Simulation summary

formula  symmetry  system  functional  remark  result
ordered WGe<sub>0.5</sub>Si<sub>1.5</sub>  Amm2, orthorhombic  (010) facet, 6.9 Å thick film  DFT (PBEsol)  -  electronic density of states near the Fermi level (within about 0.2 eV) 0.679 states/eV per atom
Zr3Ga2  P4/mbm  -  DFT-LDA  -  electronic density of states near the Fermi level (within about 0.2 eV) 1.075 states/eV per atom
ordered Hf<sub>0.5</sub>Zr<sub>0.5</sub>Al<sub>3</sub>  I4mm, tetragonal  (100) facet, 9.9 Å thick film  DFT (PBE)  -  electronic density of states near the Fermi level (within about 0.2 eV) 0.419 states/eV per atom
Si3C2Ge  I-4m2  (100) surface, 4.9 Å film  DFT (PBEsol)  -  electronic density of states near the Fermi level (within about 0.2 eV) 0.358 states/eV per atom
CdI2-type RhTe<sub>2</sub>  -  (10-10) facet, 10.2 Å thick film  DFT (PBE)  doubtful  electronic density of states near the Fermi level (within about 0.2 eV) 0.465 states/eV per atom
NiO  Fm-3m  (001) surface, 12.6 Å film  revPBE  not the ground state  electronic density of states near the Fermi level (within about 0.2 eV) 0.667 states/eV per atom; largest atomic spin magnetic moment 1.467 μB
yuanjiangite (AuSn)  -  -  DFT (PBEsol)  -  electronic density of states near the Fermi level (within about 0.2 eV) 0.318 states/eV per atom; average Fermi velocity 11.39 10⁵ m/s
NbNiSi  P4<sub>2</sub>/mmc, tetragonal  (101) facet, 6.6 Å thick film  DFT (PBE)  -  electronic density of states near the Fermi level (within about 0.2 eV) 1.101 states/eV per atom